Simulation summary

Within HSE06 hybrid DFT, Cu2Al in Cmmm, orthorhombic (remark: doubtful: it relaxed to a cell whose proportions differ from the given one's by over 8%) is found to have a calculated energy gap of 0.00 eV.